First-principles data

| Compound | Case | Functional | Remark | Binding energy to the surface (negative if bound) [eV] |
|---|---|---|---|---|
| AlHMe2 adsorbed on amorphous SiO2 with 4.1 OH per nm² | coverage 0.69 × 10¹⁴ cm⁻², molecular state | r2SCAN+rVV10 | this method missed its lab check; one small patch, and a learned potential made the glass; counts from the monomer, though the vapour can be largely dimers; the surface is metastable, as it has a lower form; at best metastable, as a reacted form is lower in r2SCAN+rVV10 | -1.36 |